Computed values

a-InGaZnO4 cooled at a rate of 3 × 10¹² K/s, Ga atom (bonded to 4 O at 1.83 to 1.92 Å), defect-free quenched configuration #7
functional: LAK on r²SCAN geometries
remark: such values missed their lab check; a learned potential made the glass
quadrupole coupling C_Q of ⁷¹Ga: 21.3 MHz